{"compound": "Ge2LuO7Y", "space_group": "C2", "method": "DFT-LDA", "remark": "doubtful: it includes the strain energy of another functional's geometry", "mixing energy relative to Lu2Ge2O7 and Y2Ge2O7 in the C2/m structure [meV atom⁻¹]": -3.398}